Simulation summary

Formula & Space group & System & Functional & Remark & Result \\
\hline
LuO$_6$Sr$_2$W & C2/m, #12 & - & r²SCAN & - & lowest zone-center optical phonon frequency (negative if imaginary) 71.63 cm-1 \\
CrTe2 & Pa-3 & - & PBEsol+DMFT & - & largest local d moment surviving at long times in the paramagnet 3.741 μ_B; maximum instantaneous local moment of a d shell 3.916 μ_B \\
CaClO$_2$Sb & P2$_1$/m, #11 & - & SevenNet-0 (machine-learned potential) & without LO-TO splitting & highest Γ-point phonon frequency 587 cm-1 \\
Cd$_3$MgS$_2$Te$_2$ & P3m1, #156 & - & LDA & - & mean atomic volume 28.5 Å³ per atom \\
BaIrO$_6$Si & P312, #149 & +1% [11$\bar{2}$0] uniaxial strain & r²SCAN & - & unit-cell edge length c 5.795 angstrom; mass density 6.029 g/cm^3; average nearest-neighbour interatomic distance 1.907 angstrom; minimum distance from O to its nearest neighbors 1.792 angstrom; longest O–neighbour distance in the first coordination sphere 1.937 angstrom; mean lateral strain ε$_{lat}$ -0.346 % \\
K2CaSnS4 & P2/m & - & PET-OMat-S (machine-learned potential) & - & formation energy -1.18 eV/atom \\
NSn$_2$Zn & C2/m, #12 & - & GGA-PBEsol & - & compression modulus 71 GPa \\
Sn3GeTe4 & Pm & - & rev-vdW-DF2 & - & calculated smallest valence-to-conduction band gap at the same k-point 0.496 eV \\
Cl$_6$NiSr & R$\bar{3}$m, #166 & - & r²SCAN & doubtful & a-axis lattice constant 9.574 angstrom \\
Al$_2$Ti$_5$ & C2/m, #12 & - & EAM (force field) & doubtful: it relaxed to a cell whose proportions differ from the given one's by over 8% & lowest zone-center optical phonon frequency (negative if imaginary) 149.8 cm-1 \\
AlAuMg & Cmcm, #63 & - & LDA & - & density of states N(E) averaged over approximately E$_F$ ± 0.2 eV 0.291 states/eV per atom \\
CuIn$_3$Sr & I4mm, #107 & - & GGA-PBEsol & - & compression modulus 54 GPa \\
CdZn3S3Te & P3m1 & +0.75% uniaxial strain along [1-100] & r²SCAN & - & E(ε) − E(0) 0.291 meV per atom; uniaxial normal stress (compression negative) 0.535 GPa \\
CsCuC2 & P42/mmc & - & r2SCAN+D3(BJ) & - & lowest zone-center optical phonon frequency (negative if imaginary) 28.77 cm-1; direction-averaged optical dielectric constant 3.581; direction-averaged n(0) 1.892 \\
CuMg$_4$Rh & I422, #97 & - & PET-OMat-S (machine-learned potential) & - & lowest zone-center optical phonon frequency (negative if imaginary) 108.8 cm-1 \\
NbRu$_4$Sc & F$\bar{4}$3m, #216 & - & HSE & - & density of states N(E) averaged over approximately E$_F$ ± 0.2 eV 0.877 states/eV per atom \\